We ran DFT (r2SCAN) on KZn₄(BO₃)₃ (P2/c) and found that its avg. Bader charge (K) is 0.90 e, its avg. Bader charge (Zn) is 1.35 e, its avg. Bader charge (B) is 2.41 e and its avg. Bader charge (O) is -1.51 e.
When YScP₂ (R3̄m) is calculated with DFT (r2SCAN), the avg. Bader charge (Y) is 1.83 e, the avg. Bader charge (Sc) is 1.73 e and the avg. Bader charge (P) is -1.78 e.
When Cu₁₂Sb₄S₁₃ (I4̄3m) is calculated with DFT (r2SCAN), the avg. Bader charge (Cu) is 0.54 e, the avg. Bader charge (Sb) is 1.11 e and the avg. Bader charge (S) is -0.84 e.
When Fe₂MnGa (I4/mmm) is calculated with DFT (r2SCAN), the avg. Bader charge (Fe) is 0.00 e, the avg. Bader charge (Mn) is 0.30 e and the avg. Bader charge (Ga) is -0.31 e.
We ran DFT (r2SCAN) on BaNb₃S₆ (P6₃/mcm) and found that its avg. Bader charge (Ba) is 1.55 e, its avg. Bader charge (Nb) is 1.62 e and its avg. Bader charge (S) is -1.07 e.
We ran DFT (r2SCAN) on Y₃Fe₂Ge₄ (C2/m) and found that its avg. Bader charge (Y) is 1.63 e, its avg. Bader charge (Fe) is -0.10 e and its avg. Bader charge (Ge) is -1.17 e.
We ran DFT (r2SCAN) on RbMgBO3 (P213) and found that its avg. Bader charge (Rb) is 0.87 e, its avg. Bader charge (Mg) is 1.76 e, its avg. Bader charge (B) is 2.38 e and its avg. Bader charge (O) is -1.67 e.
When La₃Au₂ (I4/mmm) is calculated with DFT (r2SCAN), the avg. Bader charge (La) is 1.09 e and the avg. Bader charge (Au) is -1.62 e.
When IrSi₃P₂ (P1) is calculated with DFT (r2SCAN), the avg. Bader charge (Ir) is -1.16 e, the avg. Bader charge (Si) is 1.32 e and the avg. Bader charge (P) is -1.40 e.
When SrAg₉Zn₃ (C2/m) is calculated with DFT (r2SCAN), the avg. Bader charge (Sr) is 1.42 e, the avg. Bader charge (Ag) is -0.22 e and the avg. Bader charge (Zn) is 0.18 e.
We ran DFT (r2SCAN) on Rh₂ZnB (R3m) and found that its avg. Bader charge (Rh) is -0.28 e, its avg. Bader charge (Zn) is 0.36 e and its avg. Bader charge (B) is 0.20 e.
We ran DFT (r2SCAN) on NaPa(AsO4)2 (I-4m2) and found that its avg. Bader charge (Na) is 0.90 e, its avg. Bader charge (Pa) is 3.13 e, its avg. Bader charge (As) is 2.84 e and its avg. Bader charge (O) is -1.21 e.
We ran DFT (r2SCAN) on La₂CoPt₃As₄ (P4̄m2) and found that its avg. Bader charge (La) is 1.64 e, its avg. Bader charge (Co) is 0.15 e, its avg. Bader charge (Pt) is -0.84 e and its avg. Bader charge (As) is -0.23 e.
When BaNiSn (Pnma) is calculated with DFT (r2SCAN), the avg. Bader charge (Ba) is 1.23 e, the avg. Bader charge (Ni) is -0.55 e and the avg. Bader charge (Sn) is -0.68 e.
We ran r2SCAN+rVV10 on Te (R-3m) and found that its avg. Bader charge (Te) is 0.00 e.
When Ca2Mg3Au2In (Cm) is calculated with DFT (r2SCAN), the avg. Bader charge (Ca) is 1.36 e, the avg. Bader charge (Mg) is 1.13 e, the avg. Bader charge (Au) is -2.69 e and the avg. Bader charge (In) is -0.73 e.
When Ta₂Mo (Cmcm) is calculated with DFT (r2SCAN), the avg. Bader charge (Ta) is 0.32 e and the avg. Bader charge (Mo) is -0.63 e.
We ran DFT (r2SCAN) on Sc₂Pt₄GaSn (Amm2) and found that its avg. Bader charge (Sc) is 1.71 e, its avg. Bader charge (Pt) is -1.14 e, its avg. Bader charge (Ga) is 0.54 e and its avg. Bader charge (Sn) is 0.59 e.
When HfNb₂Te₄Se₂ (P3m1) is calculated with r2SCAN+rVV10, the avg. Bader charge (Hf) is 1.99 e, the avg. Bader charge (Nb) is 1.21 e, the avg. Bader charge (Te) is -0.60 e and the avg. Bader charge (Se) is -1.02 e.
When CaPa2MoO8 (Cmmm) is calculated with DFT (r2SCAN), the avg. Bader charge (Ca) is 1.62 e, the avg. Bader charge (Pa) is 2.96 e, the avg. Bader charge (Mo) is 2.37 e and the avg. Bader charge (O) is -1.24 e.
We ran DFT (r2SCAN) on LaRhIrSi₂ (I4̄m2) and found that its avg. Bader charge (La) is 1.57 e, its avg. Bader charge (Rh) is -0.87 e, its avg. Bader charge (Ir) is -1.58 e and its avg. Bader charge (Si) is 0.44 e.
We ran r2SCAN+rVV10 on Ba₂Mg₃Bi₄ (Cmce) and found that its avg. Bader charge (Ba) is 1.23 e, its avg. Bader charge (Mg) is 1.47 e and its avg. Bader charge (Bi) is -1.71 e.
When C₅H₃BrO₂ (P2₁/c) is calculated with r2SCAN+rVV10, the avg. Bader charge (C) is 0.40 e, the avg. Bader charge (H) is 0.14 e, the avg. Bader charge (O) is -1.19 e and the avg. Bader charge (Br) is -0.02 e.
When HfNb₂Ga (Cmcm) is calculated with DFT (r2SCAN), the avg. Bader charge (Hf) is 1.29 e, the avg. Bader charge (Nb) is 0.11 e and the avg. Bader charge (Ga) is -1.51 e.
We ran r2SCAN+U on Ba₃SrCo₄O₁₂ (Pmm2) and found that its avg. Bader charge (Ba) is 1.64 e, its avg. Bader charge (Sr) is 1.69 e, its avg. Bader charge (Co) is 1.60 e and its avg. Bader charge (O) is -1.08 e.
When TaFeNiRu (Pmmm) is calculated with DFT (r2SCAN), the avg. Bader charge (Ta) is 1.26 e, the avg. Bader charge (Fe) is 0.12 e, the avg. Bader charge (Ni) is -0.52 e and the avg. Bader charge (Ru) is -0.86 e.
When MgAg₂Ga₅ (Pbam) is calculated with DFT (r2SCAN), the avg. Bader charge (Mg) is 1.58 e, the avg. Bader charge (Ag) is -0.45 e and the avg. Bader charge (Ga) is -0.14 e.
When RaMn(PO₄)₂ (C2/m) is calculated with r2SCAN+U, the avg. Bader charge (Ra) is 1.75 e, the avg. Bader charge (Mn) is 2.15 e, the avg. Bader charge (P) is 3.88 e and the avg. Bader charge (O) is -1.46 e.
When Y3RuIn3Si2 (P-62m) is calculated with DFT (r2SCAN), the avg. Bader charge (Y) is 1.63 e, the avg. Bader charge (Ru) is -1.38 e, the avg. Bader charge (In) is -0.10 e and the avg. Bader charge (Si) is -1.61 e.
We ran DFT (r2SCAN) on TaFe₆Al₅ (P2/m) and found that its avg. Bader charge (Ta) is 0.81 e, its avg. Bader charge (Fe) is -1.46 e and its avg. Bader charge (Al) is 1.59 e.
We ran DFT (r2SCAN) on SrNbF₆ (R3̄m) and found that its avg. Bader charge (Sr) is 1.77 e, its avg. Bader charge (Nb) is 2.75 e and its avg. Bader charge (F) is -0.75 e.
When V₁₂CrGe₃ (Pmmm) is calculated with DFT (r2SCAN), the avg. Bader charge (V) is 0.42 e, the avg. Bader charge (Cr) is -0.79 e and the avg. Bader charge (Ge) is -1.40 e.